DFT results

With RPBE on rescaled r²SCAN geometries, we obtain for cleavage fracture along a (111) sheet of H_i defects in iridium (Ir) (Fm3̄m) (3.91 H per nm² or 1 per 4 primitive cells of the plane, neutral cell, cut between atomic planes 2.22 Å apart) (remark: not checked against measurements) a W_sep(with H) − W_sep(pure) per H atom for rigid cleavage of -1.26 eV, a rigid-block cohesive strength estimated at the separation of maximum traction in r2SCAN of 32.0 GPa and a relative change in peak traction compared with the pure crystal, estimated at the r2SCAN peak opening of -14.3 %.

Calculations on cleavage fracture along a (0001) sheet of H_i defects in silicon carbide (SiC) (P6₃mc) (4H polytype, 12.2 H per nm² or 1 per primitive cell of the plane, neutral cell, cut between atomic planes 1.89 Å apart, with Si outermost on one side and C on the other) with r²SCAN+rVV10 on r²SCAN geometries (remark: not checked against measurements; may depend on the slab's thickness; the guests by themselves already part the crystal) yield a W_sep(with H) − W_sep(pure) per H atom for rigid cleavage of -3.87 eV.